DFT results

bare Ru(0001), C atom (in C2H6N; bonded to 3 H and N; one of 4 alike) of the adsorbed product of the step Ti(NMe2)3* → Ti(NMe2)2* + NMe2* (earlier: Ti(NMe2)4 dissociates at its bond to NMe2), coverage 0.99 per nm² by PBEsol ΔSCF on r2SCAN+rVV10 geometries (remark: not checked against measurements; the product may have lower forms) → XPS chemical shift of C 1s relative to carbon bonded to 3 H and N in gaseous tetrakis(dimethylamido)titanium, corrected by adding the adsorbate-free substrate's work function -0.38 eV
a-SiO₂ with OH coverage of 4.1 nm⁻², C atom (in a molecule with no bond to the surface; bonded to 2 H and 2 C; one of 2 alike) of intact adsorbed trimethyl(pyrrolidino)silane, adsorption density 0.69 nm⁻² by HSE06 ΔSCF on r2SCAN+rVV10 geometries (remark: not checked against measurements; one small patch, and a learned potential made the glass; the surface is metastable, as it has a lower form; at best metastable, as a reacted form is lower) → core-level C 1s binding-energy shift (relative to C bonded to 2 H and 2 C in gaseous SiMe3(NC4H8)) -0.27 eV
clean (0001) face of Al₂O₃ in the alpha phase, C atom (in C2H5Al; bonded to 2 H, C and Al) of reacted AlEt3 (split into C2H5Al (on O) and 2 × C2H5 (on Al)), adsorption density 0.73 nm⁻² by PBEsol ΔSCF on r2SCAN+rVV10 geometries (remark: not checked against measurements; other products may be lower) → carbon 1s core-electron binding energy shift (ΔCEBE) from C bonded to 2 H, C and Al in an isolated Al(C₂H₅)₃ molecule -1.22 eV
clean amorphous InGaZnO₄ surface, C atom (bonded to O and Co; C-O 1.16 Å, C-Co 1.72 Å) of intact adsorbed dicobalt hexacarbonyl tert-butylacetylene, adsorption density 0.86 nm⁻² by r2SCAN ΔSCF on r2SCAN+rVV10 geometries (remark: not checked against measurements; one small patch, and a learned potential made the glass; less sure, as electrons probably drifted into a level that the hole pulls down) → core-level C 1s binding-energy shift (relative to C bonded to O and Co in gaseous CCTBA) -0.08 eV, final-state (screening) part of the C 1s shift (relative to C bonded to O and Co in gaseous CCTBA) -1.30 eV
HfO₂(1̄11) (monoclinic, hydroxylated, 2.3 terminal OH nm⁻² + 2.3 bridging OH nm⁻²), C atom (in C9H24HfN3; bonded to 3 H and C; one of 3 alike) of the adsorbed product of the step O-H* + Hf(NEtMe)4 → O-Hf(NEtMe)3* + HNEtMe, adsorption density 0.76 nm⁻² by PBEsol ΔSCF on r2SCAN+rVV10 geometries (remark: not checked against measurements; the product may have lower forms) → C 1s core-level shift (CLS) relative to the C atom with 3 H and one C as nearest neighbors in the free Hf(NEtMe)4 molecule -0.15 eV
Mo(110)-(2×1)-O (θ = 1/2, 3-fold hollow sites), C atom (bonded to 2 H, C and Al; C-C 1.53 Å, C-Al 2.03 Å) of intact adsorbed AlEt3, adsorption density 0.89 nm⁻² by r2SCAN ΔSCF on r2SCAN+rVV10 geometries (remark: not checked against measurements; at best metastable, as a reacted form is lower) → core-level C 1s binding-energy shift (relative to C bonded to 2 H, C and Al in gaseous AlEt3, after adding the adsorbate-free surface's work function) -1.27 eV, initial-state part of the C 1s shift (relative to C bonded to 2 H, C and Al in gaseous AlEt3, after adding the adsorbate-free surface's work function) 1.41 eV, final-state (screening) part of the C 1s shift (relative to C bonded to 2 H, C and Al in gaseous AlEt3, after adding the adsorbate-free surface's work function) -2.68 eV